First-principles data

Calculations on a Ga atom (with a share of the trapped electrons; neighbours O at 1.90, 1.90 and 1.93 Å; nearest metal Ga at 2.44 Å; 1.62 Å from the defect) at an O vacancy (charge 0; the missing O was bonded to 2 Ga and 1 Zn; nearest metals Ga at 1.5 Å, Ga at 1.6 Å, Zn at 1.9 Å, Zn at 3.1 Å and Ga at 3.7 Å) in reduced-density amorphous InGaZnO4 (ρ = 5.24 g cm⁻³) with HSE06 on r²SCAN geometries (remark: such values missed their lab check; a learned potential made the glass; the sign means little, as η is near 1) yield a gallium-71 quadrupolar coupling C_Q of -11.0 MHz and an asymmetry parameter of the nuclear quadrupole interaction of 0.96.